Simulation summary

## Hf3IrAu2Al3 (space group P-62m), (10-10) surface plane, 11.6 Å film
DFT-LDA results
remark: doubtful: it includes the strain energy of another functional's geometry
surface energy: 2.30 J/m2

## VWAl (space group P3m1), (11-20) surface plane, 10.8 Å film
GGA-PBEsol results
surface energy: 2.69 J/m2

## PdAg4Sn (space group C2/m), (010) surface plane, 4.3 Å film
HSE12s results
remark: doubtful: it includes the strain energy of another functional's geometry
surface energy: 0.77 J/m2

## BaNbRhO6 (space group P312), (11-20) surface plane, 10.5 Å film
GGA-PBEsol results
remark: doubtful
surface energy: 0.52 J/m2

## Sc3PtGa5 (space group P-62m), (10-10) surface, 22.9 Å film
GGA-PBEsol results
surface energy: 1.63 J/m2

## NbO2 (space group P21/c), (001) surface, 10.1 Å film
vdW-DF3-opt1 results
remark: doubtful: it includes the strain energy of another functional's geometry
surface energy: 1.19 J/m2

## Na3LaCl6 (space group R-3), (10-10) surface plane, 8.1 Å film
r2SCAN+rVV10 results
remark: doubtful: the cell, or its vacuum, may be too small for this result
surface energy: 0.26 J/m2

## V4Cr3 (space group Cm), (010) surface, 7.2 Å film
BLYP results
remark: doubtful: it includes the strain energy of another functional's geometry
surface energy: 2.59 J/m2